BeCu(110) in Pm-3m, 15.1 Å film by TM (remark: doubtful: the cell isn't fully relaxed) → N(E) within ~0.2 eV of EF 0.300 states/eV per atom
Fe3MnNi(110) in I4mm, 7.9 Å film by r2SCAN meta-GGA → N(E) within ~0.2 eV of EF 0.695 states/eV per atom, spin polarization near the Fermi level -60.33 %, maximum local spin moment 3.981 Bohr magnetons
AgBiSn2(001) in Cmcm, 12.8 Å film by GAM (remark: doubtful) → N(E) within ~0.2 eV of EF 0.561 states/eV per atom
Ba2Se4Ti in I4/mmm by optB88-vdW → N(E) within ~0.2 eV of EF 0.111 states/eV per atom
Cu2Ga2LaMg(10-10) in P-3m1, 11.0 Å film by SG4 → N(E) within ~0.2 eV of EF 0.645 states/eV per atom
ScGe2 in Cmcm, (001) surface, 9.4 Å film by DFT (PBEsol) → N(E) within ~0.2 eV of EF 0.472 states/eV per atom
O4WZr(110) in I4_1/amd, 5.2 Å film by r2SCAN+rVV10 → N(E) within ~0.2 eV of EF 0.212 states/eV per atom
Ag5Cu3(100) in I4mm, 9.9 Å film by r2SCAN+SOC → N(E) within ~0.2 eV of EF 0.285 states/eV per atom
AlCCrTa in P-6m2 by DFT-LDA → N(E) within ~0.2 eV of EF 0.659 states/eV per atom, spin polarization near the Fermi level 15.63 %, maximum local spin moment 0.256 Bohr magnetons
Fe3PtNi2 in P4/mmm by DFT-LDA → N(E) within ~0.2 eV of EF 0.779 states/eV per atom, spin polarization near the Fermi level -53.65 %, maximum local spin moment 2.744 Bohr magnetons
Al2Sn2Sr3(100) in Immm, 11.1 Å film by r2SCAN meta-GGA → N(E) within ~0.2 eV of EF 0.749 states/eV per atom
BaNi3(11-20) in R-3m, 12.2 Å film by r2SCAN meta-GGA → N(E) within ~0.2 eV of EF 1.083 states/eV per atom
CaInMg(001) in Pnma, 4.4 Å film by r2SCAN meta-GGA → N(E) within ~0.2 eV of EF 1.111 states/eV per atom
Pd2Si2Sr(100) in I4/mmm, 4.3 Å film by DFT (PBEsol) (remark: doubtful) → N(E) within ~0.2 eV of EF 0.674 states/eV per atom
Rh2Si in Pnma, (100) surface, 5.4 Å film by DFT (PBEsol) → N(E) within ~0.2 eV of EF 0.820 states/eV per atom
AuGeZn(110) in F-43m, 6.4 Å film by optPBE-vdW → N(E) within ~0.2 eV of EF 0.330 states/eV per atom